Compound	Symmetry	Case	Functional	Remark	Result
wurtzite CdS, space group P6₃mc (No. 186), doped with Al at 2.78% of the Cd sites (5.5×10^20 cm^-3)	-	periodic doping, neutral charge state, lattice vectors held at pristine r2SCAN+rVV10 values, SOC off	LAK on r2SCAN geometries	the same calculation in HSE06 missed its lab check	Fermi level above the valence band edge 2.860 eV; rise of the absorption edge 0.997 eV; optical effective mass of the electrons 0.386 m_e; unscreened plasma energy 1.41 eV
cubic boron nitride	-	Mg interstitial (Mg$_\text{i}$), neutral point defects, number density 1·10²⁰ cm⁻³	HSE06 (partly with r2SCAN force constants) + T-matrix and Boltzmann transport	the same calculation in r2SCAN missed its lab check; from a small supercell, whose images affect the defect strongly	lattice thermal conductivity at 200 K 473 W/(m K); lattice thermal conductivity at 400 K 229 W/(m K); lattice thermal conductivity at 600 K 199 W/(m K)
C	Fd-3m	B on C's site next to a vacancy of C, net spin 2 μB at charge -1 and 1 μB at charge -2	HISS	the pair isn't bound at some charges; such barriers missed their lab check, and real ones can be far lower	Marcus capture barrier (electron capture at charge -1) 1.22 eV
indium gallium oxide (amorphous, 1 In per 2 Ga)	-	O atom (bonded to 4 Ga; 2.85 Å from the defect) at an O vacancy holding one H (charge -1; as H on metal; the missing O was bonded to 1 In and 2 Ga; nearest metals Ga at 1.6 Å, In at 1.7 Å, Ga at 2.1 Å, Ga at 3.2 Å and Ga at 3.8 Å)	r2SCAN	such values missed their lab check; a learned potential made the glass; metals trap two of the electrons, and in HSE06 such forms are almost never as stable as charge +1	quadrupole coupling C_Q of ¹⁷O -2.69 MHz; field-gradient asymmetry η 0.69
cyclo[CH$_2$CHCHCH$_2$CHCHCHCH]* dissociating to cyclo[CCH$_2$CHCHCHCHCH$_2$CH]* + H* on the θ-phase CuAl$_2$(101) surface with Al/Cu termination	-	-	r2SCAN+rVV10//rev-vdW-DF2	the same calculation in rev-vdW-DF2 missed its lab check	energy of the transition state relative to the gas-phase reactant -0.16 eV
RhSi	Pnma	Ag migration by the interstitial mechanism, axes b < a < c	r2SCAN	-	Bader charge of Ag (in the lowest state) -0.05 e; magnetic moment of Ag (in the lowest state) 0 μB; relaxation volume (in the lowest state) 24.2 Å³; shortest Ag-Si distance (in the lowest state) 2.48 Å; shortest Ag-Rh distance (in the lowest state) 2.72 Å
gaseous SiMe2Cl	-	name: chlorodimethylsilicon	binary-encounter-Bethe (BEB) theory on G0W0 levels//ωB97X-D3(BJ)	not checked against measurements	electron energy at the peak of the ionization cross section 66 eV
NbSi$_2$ (niobium disilicide)	P6$_2$22	substitutional Hf impurity at the Nb site (Hf$_\text{Nb}$)	r2SCAN	-	Bader charge of Hf 1.36 e; magnetic moment of Hf 0 μB; relaxation volume 3.9 Å³; shortest Hf-Si distance 2.64 Å; shortest Hf-Nb distance 3.24 Å
amorphous phase of In-Ga-Zn-O with 10:1:1 cation stoichiometry	-	In atom (bonded to 6 O at 2.10 to 2.33 Å), non-defective cell, melt-quench realization 5	r2SCAN with semicore states	such values missed their lab check, which had only other elements; a learned potential made the glass	quadrupole coupling C_Q of ¹¹⁵In -101 MHz
the second transition state in the aqueous cleavage of the Ga-O bond of Ga(OH)2(H2O)-OIn(OH)2(H2O) (a cluster model of an oxide of In, Ga, Zn or Sn, such as IGZO or ITO) by oxalic acid	-	3 further explicit waters, etchant at 1 mol/L, a path on which the metal first binds the new group; at this point: Ga-O breaks	B3LYP-D4/C-PCM	-	Ga-O distance (bond to the leaving group) 2.883 Å; magnitude of the imaginary frequency 73 cm-1
amorphous Ga-Zn oxide (Ga:Zn = 5:1)	-	O atom (neighbours Ga at 1.83 Å (which has 4 O), Ga at 1.92 Å (4 O), Ga at 1.96 Å (5 O), Zn at 2.39 Å (5 O); 3.71 Å from the defect) at an O vacancy (charge +2; the missing O was bonded to 3 Ga; nearest metals Ga at 1.9 Å, Ga at 2.6 Å, Ga at 2.8 Å, Ga at 3.0 Å and Ga at 3.0 Å)	r2SCAN	such values missed their lab check; a learned potential made the glass; includes a lasting rearrangement of the glass; the sign means little, as η is near 1	quadrupole coupling C_Q of ¹⁷O 3.31 MHz; field-gradient asymmetry η 0.99
clean InP(110)	-	C atom (bonded to H and 2 C) of intact adsorbed hexafluoroacetylacetone (enol), adsorbate coverage of 0.68 per nm²	r2SCAN+rVV10	-	bond length C-H 1.08 Å; shortest bond length C-C 1.35 Å; longest bond length C-C 1.49 Å; height above the adsorbate-free surface's top heavy atom 1.8 Å
short-circuited RuO$_2$(100)/Hf$_{0.5}$Zr$_{0.5}$O$_2$(001)/RuO$_2$(100) capacitor with a polar Pca2_1 film and O-terminated electrodes	-	8 cation planes thick, ordered alloy, rutile RuO2 strained to fit the film, abrupt single-domain model, polarization counted from cubic fluorite, with 1/2 O added and 1/2 H added for each outermost cation at its top interface, polarized toward the top interface	r2SCAN+rVV10	not checked against measurements	out-of-plane polarization in the film's middle as a share of the bulk's 105 %
a single Co adatom on Cu(111) with Bi in a quarter of its top layer	-	-	RPBE	the same calculation in r2SCAN+rVV10 missed its lab check on metal adatoms; the added element's arrangement is assumed	adsorption energy from the free atom (negative if bound) -2.395 eV
a Ga dangling bond (backed by three As) near the interface of Al2O3 on In0.5Ga0.5As(110)	-	1.2 Å into the In0.5Ga0.5As from interface 1, the upper (110) face of In0.5Ga0.5As against Al2O3, total charge 0, reaction: Ga-H + H2O → Ga-OH + H2	r2SCAN + transition-state theory with a kT/h prefactor	one path at one site in one model; not checked against measurements	log10 of the zero-point-corrected forward rate per second (at 125 °C) 3.7; log10 of the zero-point-corrected forward rate per second (at 400 °C) 7.7
the aqueous oxidation of the Si-Sn bond of SiH3-SnH3 (a cluster model of SiGeSn) by H2O2	-	3 further explicit waters, etchant at 1 mol/L, an alternative to the lowest path found, one-step oxidation	r2SCAN-D4/SMD//B3LYP-D4	this method missed its lab check	Gibbs energy barrier at 25 °C (largest rise from the reactants or any minimum reached first) 110.4 kJ/mol
gaseous Ge(OH)(OiPr)	-	name: hydroxo(isopropoxo)germanium	binary-encounter-Bethe (BEB) theory on G0W0 levels//ωB97X-D3(BJ)	this method missed its lab check	peak total electron-impact ionization cross section 15.7 Å²
4H-silicon carbide	-	Sc–Sc complex (Sc$_\text{Si}$–Sc$_\text{Si}$), 4H polytype, charge -1, spin 1/2, on the quasi-cubic site of Si and the quasi-cubic site of Si, about C1 symmetry, nucleus: Sc with 4 C at 2.09 to 2.13 Å, part of the defect, 2.12 Å from the atom with the most spin	r2SCAN on HSE06 geometries	not checked against measurements; the sign means little, as η is near 1	quadrupole coupling eQVzz/h of ⁴⁵Sc -11.8 MHz
otherwise clean germanium (001)-(2×1) surface	-	reaction F* + H* → HF(g) (recombinative desorption) at the two atoms of one dimer (Ge-F and Ge-H), A = 2.56 nm² per surface cell	rev-vdW-DF2//r2SCAN+rVV10	r2SCAN+rVV10 missed its lab check on barriers	activation barrier 1.47 eV; reverse barrier (from the adsorbed products) 0.42 eV
the reaction SiH4* + Cl* → SiH3* + HCl* on Ni/Si-terminated NiSi(111) precovered with 6.9 Cl per nm²	-	1.16 nm² cell	harmonic transition-state theory on rev-vdW-DF2	this method missed its lab check on clean surfaces' barriers; the layer rearranges into a higher form than its reference, and a lower one may exist; the surface itself rearranges; DFT didn't follow the whole path	log10 of the forward rate constant in s⁻¹ (200 °C, per site at unit coverages) -2.5; log10 of the forward rate constant in s⁻¹ (300 °C, per site at unit coverages) 0.1; log10 of the forward rate constant in s⁻¹ (400 °C, per site at unit coverages) 1.9
O-vacancy–H complex near the interface of HfO$_2$ on SiO$_2$ on Si(001) (model 2)	-	0.8 Å inside the amorphous SiO$_2$ layer from interface 1, the top (001) Si face	HSE06	one site in one model; the passivant doesn't stay bonded at the defect; its depth differs with its charge; not checked against measurements	binding energy (positive if bound) relative to interstitial H 2.7 Å into the amorphous SiO2 (Fermi level at the CBM of Si) -0.90 eV
interstitial O atom in the vicinity of the a-HfO$_2$/a-Al$_2$O$_3$ interface	-	defect bonded to 2 Al and 1 Hf at q = 0 and to 2 Al and 1 Hf at q = -2, located in amorphous Al$_2$O$_3$ 0.3 Å from interface 2	TASK	one site in one model; includes a wider rearrangement of the stack; the defect moves or rebonds away from this site; not converged with the cell's size; the same calculation in HSE06 missed its lab check	effective correlation energy U (charge -1) -0.70 eV
indium zinc oxide (amorphous, 1 In per 5 Zn)	-	O atom (bonded to 2 In and 2 Zn; 3.12 Å from the defect) at an O vacancy (charge 0; the missing O was bonded to 1 In and 3 Zn; nearest metals In at 2.1 Å, Zn at 2.2 Å, Zn at 2.5 Å, Zn at 2.7 Å and Zn at 3.1 Å)	r2SCAN	not checked against measurements; a learned potential made the glass; it may ionize in a larger cell; with the core hole its sign may differ	initial-state O 1s binding-energy shift (relative to its element's mean in the defect-free film) 0.21 eV; initial-state O 1s binding-energy shift (relative to the same atom without the defect) -0.01 eV
ordered Hf$_{0.5}$Zr$_{0.5}$O$_2$	Pc	substitutional S impurity at the O site (S$_\text{O}$), polar orthorhombic phase, Hf and Zr in alternate (001) planes, charge +1, spin 1/2, on the O site with 2 Hf and 1 Zr at a mean 2.11 Å, about C1 symmetry, nucleus: O with 2 Hf at 2.15 to 2.25 Å and 2 Zr at 2.18 to 2.23 Å, 2.88 Å from the atom with the most spin	HSE06	this charge is never the stable one	principal ¹⁷O hyperfine value (smallest in size) -3.42 MHz; principal ¹⁷O hyperfine value (middle in size) -3.58 MHz; principal ¹⁷O hyperfine value (largest in size) -13.8 MHz; core-polarization part of the isotropic ¹⁷O hyperfine coupling 2.64 MHz